| crystal | space group | system | theory | remark | result |
|---|---|---|---|---|---|
| third transition state in the aqueous cleavage of the Ge-O bond of Ge(OH)3-OSiH3 (a cluster model of SiGe's oxide) by acid hydrolysis with H3O⁺ | - | 6 further explicit waters, etchant at 1 mol/L, associative path; at this point: Ge-O breaks and 2 H transfers | B3LYP-D4/C-PCM | - | Ge–O distance to the leaving group 2.107 Å; modulus of the imaginary frequency ω<sub>i</sub> 370 cm⁻¹ |
| bcc Fe | Im-3m | Ge on a lattice site (Ge<sub>Fe</sub>) | RPBE | this method missed its lab check | isotropic elastic dipole (positive for lattice expansion) 5.4 eV |
| amorphous In-Ga-Zn-O (In:Ga:Zn = 4:1:1) | - | In atom (bonded to 5 O at 2.04 to 2.22 Å), melt-quench model no. 5, without defects | HSE06 on r2SCAN geometries | such values missed their lab check, which had only other elements; a learned potential made the glass | C_Q(¹¹⁵In) 257 MHz |
| iron-doped 2H-WSe<sub>2</sub> (P63/mmc) at a doping level of 6.7×10²⁰ atoms/cm³ (4.17% W-site substitution) | - | bulk layered crystal, ordered array of neutral dopants, lattice fixed at undoped r2SCAN+rVV10, site symmetry -6m2, no SOC | LAK on r2SCAN+rVV10 geometries | not checked against measurements; another form is close in energy, and other methods may prefer it; the valence band edge is ill-defined | computed centre of gravity of the majority-spin impurity band in the band gap above the top of the valence band 0.64 eV; computed low-energy edge of the spin-majority impurity band (IB) in the forbidden gap, measured from the VB top 0.50 eV; computed height of the majority-spin in-gap dopant band top above the VB edge 0.84 eV; majority-spin in-gap impurity band (IB) filling factor 0.0 %; Fe character of the majority-spin in-gap impurity band 5 %; contribution of the atoms neighboring Fe to the majority-spin in-gap impurity band 13 % |
| bare Ge(100), with buckled dimers (p(2×2)) | - | surface Ge atom (bonded to 3 Ge, and to Cl of the adsorbate; 0.7 Å below the adsorbate-free surface's top heavy atom) beside intact adsorbed Si2Cl6, coverage 0.78 per nm² | r2SCAN on r2SCAN+rVV10 geometries | at best metastable, as a reacted form is lower | net Bader charge of the germanium atom in the ground state 0.23 e; Bader atomic charge q(Ge) in the core-hole final state, hole charge counted -0.03 e |
| the reaction Rh(acac)(cod)* → Rh(CH3C(O)CHC(CH2)O)(cod)* + H* on Rh(211) | - | acac: acetylacetonate, cod: 1,5-cyclooctadiene | r2SCAN+rVV10//rev-vdW-DF2 | this method puts whole depositions too far uphill; the slab's lower magnetic state isn't used | ΔE of reaction with adsorbates at infinite separation -0.61 eV |
| an extra Ga atom in amorphous Ti47N33O20 | - | relaxed from the largest voids, mean over sites | RPBE on r2SCAN geometries | not checked against measurements; a learned potential made the glass; the glass settled further at some sites | E<sub>sol</sub> vs. bulk Ga 1.71 eV |
| cubic Sc<sub>2</sub>O<sub>3</sub> | - | Al substituting for Sc (Al<sub>Sc</sub>), on Sc bonded to 6 O at 2.12 Å on average, magnetization 0 μB per cell at charge 0 and 1 μB per cell at charge -1 | HSE | - | (-/0) acceptor level above the valence band 5.58 eV; (-/0) acceptor level below the conduction band 0.13 eV |
| reaction Me-amd* → CH3CNCH3* + CH3N* on Al-terminated Ni2Al3(10-11) | - | Me-amd: N,N'-dimethylacetamidinate | optB88-vdW//rev-vdW-DF2 | not checked against measurements | ΔE of reaction with adsorbates at infinite separation -0.63 eV |
| a-In-Zn-O (cation ratio In:Zn = 1:3) | - | O atom (neighbours Zn at 1.88 Å (which has 4 O), Zn at 1.94 Å (4 O), Zn at 1.97 Å (4 O), Zn at 1.99 Å (4 O)), sample 6, generated by quenching, no defect introduced, smeared by 1 eV, energy axis anchored to the peak position measured for ZnO | LAK with a full core hole on r2SCAN geometries | not checked against measurements; a learned potential made the glass | peak absorption cross section at the oxygen K edge (1st peak out of 3) 0.76 Mb; absolute height of the 2nd of 3 peaks in the oxygen K-edge absorption spectrum 1.17 Mb; photoabsorption cross-section σ at the 3rd of 3 O K-edge peaks 0.39 Mb |
| Mg at an Nb site in a-NbN | - | averaged over sites | r²SCAN | not checked against measurements; a learned potential made the glass; only 2 sites gave a value; sites were chosen for an easy hop of the host's atom | solute–vacancy binding energy for an adjacent Nb vacancy (positive = attraction) 0.13 eV; vacancy-mediated migration barrier into an adjacent Nb vacancy 0.74 eV; vacancy-assisted diffusion activation energy measured from the Nb self-diffusion value (difference of migration barriers, less the binding to the vacancy) -1.60 eV |
| β-Si<sub>3</sub>N<sub>4</sub>(0001) with surface group densities of 6.0 nm⁻² for NH<sub>2</sub> and 6.0 nm⁻² for NH | - | etch step (*N)2(*NH)SiF + HF(g) + MeOH(g) → (*N)2SiF2···*NH2 + CH3OH(g) (HF adding across the Si-N back bond (to *NH), with MeOH as the proton's relay), cell area 1.50 nm² | HSE06-D3(BJ)//r2SCAN+rVV10 | not checked against measurements | combined adsorption energy E<sub>ads</sub> of both molecules in the pre-reaction complex (negative if favourable) -1.41 eV; relative energy of the separated products (separated reactants = 0) 0.24 eV; reaction energy from separated reactants to adsorbed products -0.39 eV; energy required to desorb the volatile reaction product 0.63 eV |
| zircon-type ZrSiO<sub>4</sub> | - | Y substituting for Zr neighboring Y substituting for Zr (Y<sub>Zr</sub>–Y<sub>Zr</sub>), charge -1, spin 1/2, about Cs symmetry, nucleus: O with 1 Si at 1.62 Å, 1 Zr at 2.11 Å and 1 Y at 2.39 Å, 2.85 Å from the atom with the most spin, mean of 2 alike | HSE | - | smallest-magnitude principal value of the ¹⁷O hyperfine tensor 1.22 MHz; intermediate-magnitude principal value of the ¹⁷O hyperfine tensor 1.34 MHz; oxygen-17 hyperfine interaction tensor eigenvalue farthest from zero -11.3 MHz; core correction A<sub>1c</sub> to the ¹⁷O Fermi-contact hyperfine coupling 3.30 MHz |
| a-In-Ga-O (cation ratio In:Ga = 2:1) | - | O atom (bonded to 3 In at 2.00 to 2.19 Å), melt-quench model no. 8, without defects | r²SCAN | such values missed their lab check; a learned potential made the glass | oxygen-17 quadrupolar coupling C_Q 4.64 MHz; η (EFG) 0.55 |
| Ru(10-11) covered with a layer of atomic O | - | 4.5 O/nm² | rev-vdW-DF2 | this method missed its lab check on pure metals | layer adsorption energy per O atom, referenced to H<sub>2</sub>O(g) minus H<sub>2</sub>(g), exothermic negative -0.59 eV |
| reaction SiCH3* → CH3* + Si* on Si-terminated HfSi(210) (axes b < c < a) | - | - | harmonic transition-state theory on optB88-vdW//rev-vdW-DF2 | the same calculation in rev-vdW-DF2 missed its lab check on barriers | log10(k<sub>1</sub>/s⁻¹), forward step, T = 200 °C 5.5; log10(k<sub>1</sub>/s⁻¹), forward step, T = 300 °C 6.7; log10(k<sub>1</sub>/s⁻¹), forward step, T = 400 °C 7.5; log10 of the reverse rate coefficient in s⁻¹ per surface site at 300 °C, for unit coverages of the reacting species 9.6 |
| wurtzite GaN | P6<sub>3</sub>mc | Ta at an interstitial site (Ta<sub>i</sub>), total magnetic moment 1 μB for q = +4 and 0 μB for q = +3, metastable configuration at q = +4 | DD-r2SCAN | the same atoms are lower as another defect; an unsure charge correction | (3+/4+) transition level above the valence band 0.97 eV; (3+/4+) transition level below the conduction band 2.73 eV |
| germanium Ge-Ge bond oxidation (aqueous, oxidizer H<sub>2</sub>O<sub>2</sub>, cluster model GeH<sub>2</sub>(GeH<sub>3</sub>)-GeH<sub>3</sub>) | - | oxidation by a one-step mechanism, 1 mol dm⁻³ etchant, 2 explicit water molecules added | PBE0-D3(BJ)/SMD//B3LYP-D4 | this method missed its lab check; another saddle is lower in this method; ωB97M-V's barriers for Ge and SiGe are far above those from measured etch rates | free energy of activation ΔG<sub>act</sub> (25 °C, max. rise from reactants or any prior minimum) 160.0 kJ/mol; log10(k<sub>Eyring</sub>/s⁻¹) per bond at 25 °C with 1 mol/L etchant -15.2 |
| gaseous AlCl2(NH2) | - | name: amidodichloroaluminium | binary-encounter-Bethe (BEB) theory on G0W0 levels//ωB97X-D3(BJ) | not checked against measurements | electron-impact total ionization cross section (TICS) at 100 eV 11.5 Å²; electron-impact total ionization cross section (TICS) at 200 eV 8.88 Å²; electron-impact total ionization cross section (TICS) at 500 eV 5.08 Å²; electron-impact total ionization cross section (TICS) at 1000 eV 3.05 Å² |
| amorphous InGaZnO4 of low density (4.75 g/cm³) | - | Ga atom (neighbours O at 1.89, 1.89 and 1.91 Å; H at 1.56 Å; nearest metal Ga at 2.78 Å; 1.56 Å from the defect) at an O vacancy holding one H (charge 0; as H on metal; the missing O was bonded to 1 Ga and 2 Zn; nearest metals Ga at 1.7 Å, Zn at 2.8 Å, Zn at 2.8 Å, In at 3.0 Å and In at 3.6 Å) | LAK on r2SCAN geometries | not checked against measurements; a learned potential made the glass; the isotropic part lacks core polarization; this form is never the stable one in HSE06 | ⁶⁹Ga isotropic hyperfine coupling constant 20.7 MHz; smallest-magnitude principal component of the ⁶⁹Ga HFC tensor 17.7 MHz; intermediate-magnitude principal value of the ⁶⁹Ga hyperfine tensor 18.2 MHz; ⁶⁹Ga hyperfine tensor eigenvalue of greatest magnitude 26.1 MHz |
| amorphous In-Ga-Zn-O (In:Ga:Zn = 3:2:1) | - | O atom (bonded to 3 In and 1 Ga; to 2 In and 1 Ga without the defect; 3.97 Å from the defect) at an O vacancy (charge +2; the missing O was bonded to 1 In and 2 Ga; nearest metals In at 1.9 Å, Ga at 2.2 Å, Ga at 2.7 Å, Ga at 3.4 Å and Ga at 3.5 Å) | HSE06 on r2SCAN geometries | such values missed their lab check; a learned potential made the glass; includes a lasting rearrangement of the glass | oxygen-17 quadrupolar coupling C_Q 1.91 MHz |
| wet-etch reaction in which aqueous OH⁻ breaks the Si-Si bond of silicon modeled as a Si(OH)<sub>3</sub>-Si(SiH<sub>3</sub>)<sub>3</sub> cluster | - | 3 extra explicit H2O, [etchant] = 1 M, associative pathway | LC-ωPBE-D3(BJ)/SMD//B3LYP-D4 | this method missed its lab check | free energy of activation ΔG<sub>act</sub> (25 °C, max. rise from reactants or any prior minimum) 56.4 kJ/mol; log10(k<sub>Eyring</sub>/s⁻¹) per bond at 25 °C with 1 mol/L etchant 2.9 |
| monoclinic HfO<sub>2</sub> | - | Pb substituting for Hf (Pb<sub>Hf</sub>), charge -1, spin 1/2, about C1 symmetry, nucleus: O with 3 Hf at 2.08 to 2.21 Å and 1 Pb at 2.40 Å, 2.4 Å from the atom with the most spin | HSE | this charge is never the stable one | isotropic hyperfine parameter a for ¹⁷O -43.1 MHz; axial component of the ¹⁷O hyperfine tensor, (A∥ − A<sub>iso</sub>)/2 -8.60 MHz; ¹⁷O NQCC -1.21 MHz; quadrupole asymmetry parameter 0.16; N↑ − N↓ in the atom's Voronoi cell 0.060 electrons; s-projected spin magnetization within the atom's PAW sphere 0.005 electrons |
| the gas-phase protolysis Ti(CH3)2Cp2 + HI → Ti(CH3)Cp2I + CH4 | - | - | transition-state theory with Eckart tunneling on PBE0-D3(BJ)//ωB97X-D3(BJ) | the same calculation in ωB97M-V missed its lab check on rates | log10 k<sub>HPL</sub> at 100 °C (k in cm³/molecule/s) -13.6; log10 k<sub>HPL</sub> at 200 °C (k in cm³/molecule/s) -13.8; log10 k<sub>HPL</sub> at 300 °C (k in cm³/molecule/s) -13.9; log10 k<sub>HPL</sub> at 400 °C (k in cm³/molecule/s) -14.0 |
| single V atom adsorbed on the Cl-passivated Si(100)-2×1 surface with one Cl per dimer atom | - | - | r2SCAN+rVV10 | a lower site may have been missed | nearest-neighbour distance to Cl at the saddle point for the most facile hop 2.43 Å; height h at the TS of the most favorable hop, above the top atom of the clean surface -0.53 Å; Bader partial charge at the lowest-barrier hop's transition state 0.97 e; abs(μ<sub>spin</sub>) on the adatom (Hirshfeld, easiest-hop saddle) 3.24 μB |
| alpha-Al<sub>2</sub>O<sub>3</sub> | R-3c | Zr substituting for Al (Zr<sub>Al</sub>), M<sub>tot</sub> = 1 μ_B at q = 0, M<sub>tot</sub> = 2 μ_B at q = -1 | DD-r2SCAN + one-dimensional multiphonon theory with HSE06 coupling | depends on where the coupling is taken; such values missed their lab check badly, and real capture can be far faster | direct multiphonon electron capture cross-section at 300 K, charge state 0 2.4e-16 cm² |
| rutile SnO<sub>2</sub> | - | Cr substituting for Sn (Cr<sub>Sn</sub>), M<sub>tot</sub> = 2 μ_B at q = +2, M<sub>tot</sub> = 1 μ_B at q = +1 | HSE | the spin is unsure; from an extrapolated curve; such barriers missed their lab check, and real ones can be far lower | E<sub>b</sub>,n (classical, CC diagram, q = +2 before capture) 0.43 eV; Marcus barrier for electron capture in charge state +2 0.40 eV; Marcus-theory energy barrier to hole capture, initial charge +1 0.17 eV |
| a-In-Ga-O (cation ratio In:Ga = 3:1) | - | In atom (neighbours O at 2.09, 2.10, 2.12 and 2.14 Å; nearest metal Ga at 3.00 Å; 2.56 Å from the defect) at an O vacancy with one H 3.9 Å away (charge 0; as H on metal; the missing O was bonded to 1 In and 2 Ga; the metals nearest to the vacant site are Ga at 1.4 Å, In at 2.2 Å, In at 2.5 Å, In at 2.6 Å and In at 3.6 Å) | LAK on r2SCAN geometries | a learned potential made the glass; this form is never the stable one in HSE06 | s-projected atomic spin population (PAW sphere) 0.007 electrons; on-site p spin magnetisation within the PAW radius 0.012 electrons; spin-up minus spin-down d occupation in the atom's PAW sphere 0.007 electrons |
| rutile GeO2 | P42/mnm | Ir on Ge's site, net spin 1 μB at charge 0 and 0 μB at charge -1 | DD-r2SCAN | - | (-/0) acceptor level above the valence band 3.34 eV; (-/0) acceptor level below the conduction band 1.66 eV |
| Sr adatom on free-standing O-doped 1H-TaS<sub>2</sub> monolayer (one upper-face S replaced by O) | - | - | rev-vdW-DF2 | not checked against measurements | out-of-plane diffusion barrier across the sheet from the top side, from the landing site 4.21 eV; crossing barrier from the lower face to the upper face, with the landed adatom as initial state 3.66 eV |
| Sb substituting for Si at the coincidence interface of tetragonal MoSi2(110) with Ru(0001) | - | substituting on the most open Si site, one solute atom per 1.24 nm², matched at 7:19 surface cells, rotated by 4.2°, Ru strained by 1.6% and 1.3% | r²SCAN | not checked against measurements; an idealized interface, with no sites tried inside the Ru | energy change on moving the solute from a substitutional site in bulk MoSi<sub>2</sub> to the segregation site -0.48 eV |
| elementary step RuCl₄* → RuCl₃* + Cl* on the Al-terminated (100) surface of RuAl at a preadsorbed Al coverage of 14.9 nm⁻² | - | 1.07 nm² surface supercell | RPBE//rev-vdW-DF2 | an adsorbed state may be short-lived; the saddle has no imaginary mode on a rigid slab; the layer is metastable; the saddle is mainly another motion than the bond's breaking | activation energy from the adsorbed reactant 0.08 eV |